Relaxed structures from a DFT study of Sn on Ga's site in GaAl3P4 (P-43m)

They can include metastable forms and reference structures, such as a clean host or a free molecule. Learned potentials proposed many of the starting structures, and made any amorphous part.

A periodic cell (Al18Ga5P24Sn, charge -1), relaxed in DD-RSH-CAM:
48
Lattice="-5.4726 -5.4726 5.4726 -5.4726 5.4726 5.4726 -5.4726 0 -10.9453" pbc="T T T"
P -6.938 -1.515 -9.321
Al -8.235 0.027 -8.157
P -9.569 -1.367 -6.829
P -6.801 1.351 -6.842
Ga -5.468 -0.035 -5.479
Al -8.268 -2.793 -5.439
Al -8.118 2.685 -5.423
P -9.712 -4.229 -4.235
P -12.302 -1.362 -4.09
P -6.864 -1.4 -4.105
P -9.569 1.358 -4.099
P -4.119 1.359 -4.108
Al -10.917 -2.791 -2.793
Al -13.636 0.033 -2.759
Al -5.471 -2.736 -2.735
Al -8.206 -0.009 -2.739
Al -2.718 0.031 -2.715
Al -10.894 2.681 -2.643
P -14.803 -1.506 -1.458
P -6.897 -4.084 -1.405
P -9.585 -1.388 -1.399
P -4.083 -1.364 -1.374
P -6.846 1.387 -1.389
P -9.527 4.094 -1.355
P -12.314 1.353 -1.322
Al -8.235 -2.736 -0.008
Ga -10.943 -0.03 0.011
Ga -5.469 0.017 -0.042
Al -8.181 2.737 0.025
P -6.855 -1.328 1.317
P -12.306 -1.365 1.409
P -9.565 1.367 1.376
P -4.101 1.364 1.352
P -6.83 4.117 1.399
Al -10.932 -2.733 2.74
Al -5.456 -2.636 2.674
Al -13.75 0.036 2.675
Al -5.446 2.748 2.749
Al -8.189 0.006 2.752
P -6.971 -3.82 3.974
P -9.613 -1.317 4.107
P -6.825 1.385 4.118
Sn -5.921 5.032 5.033
Al -8.264 -2.637 5.499
Ga -11.002 0.032 5.458
Ga -5.479 -0.026 5.467
Al -8.198 2.75 5.492
P -9.601 1.369 6.838

A periodic cell (Al18Ga5P24Sn, net moment 1 μB), relaxed in DD-RSH-CAM:
48
Lattice="-5.4726 -5.4726 5.4726 -5.4726 5.4726 5.4726 -5.4726 0 -10.9453" pbc="T T T"
P -6.832 1.364 -6.846
Al -8.177 -2.705 -5.496
Ga -5.462 -0.01 -5.475
Al -8.179 2.704 -5.459
P -6.84 -1.359 -4.098
P -9.566 1.37 -4.1
P -9.49 -4.018 -4.018
Al -2.776 -0.023 -2.777
Al -10.966 -2.705 -2.709
Al -5.475 -2.729 -2.745
Al -8.202 0.002 -2.732
Al -10.926 2.705 -2.715
P -6.839 -4.088 -1.366
P -9.568 -1.359 -1.369
P -4.105 -1.377 -1.38
P -12.311 1.366 -1.36
P -6.843 1.378 -1.38
P -9.567 4.096 -1.372
Al -8.209 -2.721 -0.004
Ga -10.934 -0.005 0.012
Ga -5.481 -0.008 -0.022
Al -8.207 2.737 -0.003
P -9.578 -4.089 1.358
P -12.313 -1.374 1.373
P -6.851 -1.359 1.363
P -9.572 1.379 1.372
P -4.107 1.364 1.352
P -6.848 4.099 1.367
Al -10.943 -2.729 2.736
Al -5.454 -2.705 2.702
Al -8.217 0.002 2.726
Al -5.49 2.702 2.704
Al -13.643 -0.023 2.771
Al -2.76 0.035 2.753
P -6.931 -4.018 4.016
P -9.58 -1.359 4.091
P -4.102 -1.367 4.099
P -6.851 1.37 4.092
Sn -5.464 -5.445 5.461
Al -8.241 -2.704 5.49
Ga -10.955 -0.007 5.466
Ga -5.468 0.024 5.464
Al -8.234 2.705 5.452
P -6.835 -1.365 6.831
P -9.585 1.365 6.84
P -6.913 4.031 6.91
Al -8.177 0.035 8.178
P -9.49 -1.452 9.488

A periodic cell (Al18Ga5P24Sn, charge -3), relaxed in DD-RSH-CAM with forces of up to 0.12 eV/Å left:
48
Lattice="-5.4726 -5.4726 5.4726 -5.4726 5.4726 5.4726 -5.4726 0 -10.9453" pbc="T T T"
P -6.805 1.325 -6.853
P -9.568 -1.357 -6.826
Al -8.262 -2.806 -5.451
Ga -5.457 -0.03 -5.489
Al -8.111 2.653 -5.429
P -9.694 -4.197 -4.201
P -12.291 -1.351 -4.098
P -6.87 -1.389 -4.124
P -9.568 1.35 -4.099
P -4.112 1.354 -4.12
P -12.421 3.926 -3.838
Al -10.934 -2.8 -2.779
Al -13.648 0.029 -2.767
Al -5.494 -2.728 -2.744
Al -8.201 -0.006 -2.734
Al -2.725 0.017 -2.72
Al -10.903 2.653 -2.645
P -14.768 -1.552 -1.482
P -6.889 -4.088 -1.386
P -9.604 -1.373 -1.399
P -4.081 -1.38 -1.381
P -6.84 1.383 -1.393
P -9.529 4.09 -1.366
P -12.321 1.337 -1.321
Al -8.247 -2.722 -0.019
Ga -10.944 -0.013 0.032
Ga -5.467 -0.007 -0.049
Al -8.196 2.73 0.016
P -6.852 -1.334 1.315
P -4.112 1.373 1.337
P -12.317 -1.365 1.41
P -9.564 1.365 1.398
P -6.845 4.1 1.407
Al -10.933 -2.733 2.725
Al -5.455 -2.634 2.684
Al -13.739 0.05 2.69
Al -8.185 -0.024 2.759
Al -2.771 0.024 2.761
Al -5.435 2.75 2.753
P -7.028 -3.784 3.924
P -9.622 -1.321 4.11
P -6.837 1.396 4.11
Sn -5.791 5.185 5.136
Al -8.258 -2.627 5.501
Ga -11.008 0.002 5.47
Ga -5.48 -0.002 5.458
Al -8.199 2.748 5.507
P -9.611 1.366 6.832

A periodic cell (Al18Ga5P24Sn, charge -2, net moment 1 μB), relaxed in DD-RSH-CAM with forces of up to 0.14 eV/Å left:
48
Lattice="-5.4726 -5.4726 5.4726 -5.4726 5.4726 5.4726 -5.4726 0 -10.9453" pbc="T T T"
P -6.807 1.325 -6.853
P -9.579 -1.365 -6.831
Al -8.256 -2.792 -5.463
Ga -5.467 -0.042 -5.491
Al -8.116 2.663 -5.43
P -9.687 -4.2 -4.206
P -12.3 -1.359 -4.104
P -6.867 -1.399 -4.113
P -9.571 1.351 -4.101
P -4.124 1.353 -4.125
P -12.411 3.933 -3.852
Al -10.942 -2.79 -2.781
Al -13.645 0.016 -2.759
Al -5.48 -2.736 -2.736
Al -8.207 -0.009 -2.741
Al -2.733 0.036 -2.731
Al -10.901 2.664 -2.646
P -14.791 -1.54 -1.464
P -6.9 -4.085 -1.395
P -9.597 -1.382 -1.401
P -4.075 -1.37 -1.379
P -6.843 1.384 -1.396
P -9.527 4.083 -1.356
P -12.315 1.333 -1.324
Ga -5.467 0.01 -0.05
Al -8.242 -2.727 -0.011
Ga -10.944 -0.027 0.024
Al -8.185 2.726 0.026
P -6.851 -1.324 1.313
P -4.107 1.367 1.345
P -12.311 -1.373 1.408
P -9.566 1.363 1.388
P -6.838 4.112 1.408
Al -10.928 -2.737 2.733
Al -5.465 -2.638 2.673
Al -13.74 0.027 2.686
Al -5.437 2.743 2.746
Al -8.187 -0.006 2.756
Al -2.767 0.011 2.768
P -7.019 -3.791 3.932
P -9.623 -1.312 4.11
P -6.832 1.397 4.115
Sn -5.773 5.203 5.166
Al -8.27 -2.634 5.491
Ga -11.008 0.027 5.466
Ga -5.48 -0.011 5.461
Al -8.207 2.741 5.505
P -9.605 1.363 6.841
